Calculated properties

compound, case, method, remark, result
Si-terminated bare CoSi2(111) surface (outermost trilayer Si-Co-Si), "surface Co atom (bonded to 7 Si, and to W of the adsorbate; 0.6 Å below the adsorbate-free surface's top heavy atom) beside reacted W(CO)6 (split into C5O5W (on Co and Si) and CO (on Co)), coverage 0.91 per nm²", r²SCAN ΔSCF on r²SCAN+rVV10 geometries, "its lab check passed, but had no case like this; its calibration, in a metal, may not carry over; other products may be lower", "core-level Co 2p3/2 binding energy (from the Fermi level, calibrated to one measured line) 778.38 eV"
"Co(0001), with a full layer of H in fcc hollows", -, RPBE ΔSCF on r²SCAN+rVV10 geometries, "its calibration, in a metal, may not carry over", "core-level Co 2p3/2 binding energy (interior line, in the bulk, from the Fermi level, calibrated to one measured line) 778.29 eV"